Calculated properties

r2SCAN+rVV10 gives GaTe₄Zn₂ (I4̄2m, no. 121) a plasma frequency of 3.05 eV, a Fermi velocity vF (rms) of 4.45 ×10⁵ m/s, a λ × ρ0 of 25.1 ×10⁻¹⁶ Ω m², a minimum plasma frequency of 2.97 eV, a maximum Drude plasma frequency of 3.21 eV and a figure of merit ρλ along the optimal transport axis of 24.0 ×10⁻¹⁶ Ω m².
DFT (r2SCAN) gives Ag₁₅Ba₂Sn₂ (R3̄m, no. 166) a plasma frequency of 3.63 eV, a Fermi velocity vF (rms) of 5.10 ×10⁵ m/s, a λ × ρ0 of 20.6 ×10⁻¹⁶ Ω m², a minimum plasma frequency of 3.34 eV, a maximum Drude plasma frequency of 4.14 eV and a figure of merit ρλ along the optimal transport axis of 16.5 ×10⁻¹⁶ Ω m².
DFT (r2SCAN) gives ErMn2Ge2 (I4/mmm) a plasma frequency of 1.78 eV, a Fermi velocity vF (rms) of 1.97 ×10⁵ m/s, a λ × ρ0 of 35.2 ×10⁻¹⁶ Ω m², a minimum plasma frequency of 1.63 eV, a maximum Drude plasma frequency of 2.05 eV and a figure of merit ρλ along the optimal transport axis of 32.7 ×10⁻¹⁶ Ω m².
DFT (r2SCAN) gives BIr₂MgRh (P4/mmm, no. 123) a plasma frequency of 4.58 eV, a Fermi velocity vF (rms) of 5.23 ×10⁵ m/s, a λ × ρ0 of 12.5 ×10⁻¹⁶ Ω m², a minimum plasma frequency of 4.53 eV, a maximum Drude plasma frequency of 4.67 eV and a figure of merit ρλ along the optimal transport axis of 12.2 ×10⁻¹⁶ Ω m².
DFT (r2SCAN) predicts that Ag₆LaZn₆ (Immm, no. 71) has a plasma frequency of 4.85 eV, a Fermi velocity vF (rms) of 6.20 ×10⁵ m/s, a λ × ρ0 of 14.2 ×10⁻¹⁶ Ω m², a minimum plasma frequency of 4.76 eV, a maximum Drude plasma frequency of 4.94 eV and a figure of merit ρλ along the optimal transport axis of 13.8 ×10⁻¹⁶ Ω m².
DFT (r2SCAN) gives InLa₂Rh₃ (R3̄m, no. 166) a plasma frequency of 3.40 eV, a Fermi velocity vF (rms) of 4.68 ×10⁵ m/s, a λ × ρ0 of 21.2 ×10⁻¹⁶ Ω m², a minimum plasma frequency of 3.28 eV, a maximum Drude plasma frequency of 3.63 eV and a figure of merit ρλ along the optimal transport axis of 18.8 ×10⁻¹⁶ Ω m².
DFT (r2SCAN) gives AgHf₄In (Cmmm, no. 65) a plasma frequency of 3.31 eV, a Fermi velocity vF (rms) of 3.68 ×10⁵ m/s, a λ × ρ0 of 17.9 ×10⁻¹⁶ Ω m², a minimum plasma frequency of 2.78 eV, a maximum Drude plasma frequency of 3.59 eV and a figure of merit ρλ along the optimal transport axis of 15.6 ×10⁻¹⁶ Ω m².
r2SCAN+rVV10 predicts that Ba₃PdSr (Pmn2₁, no. 31) has a plasma frequency of 1.47 eV, a Fermi velocity vF (rms) of 3.06 ×10⁵ m/s, a λ × ρ0 of 74.1 ×10⁻¹⁶ Ω m², a minimum plasma frequency of 1.03 eV, a maximum Drude plasma frequency of 1.84 eV and a figure of merit ρλ along the optimal transport axis of 50.4 ×10⁻¹⁶ Ω m².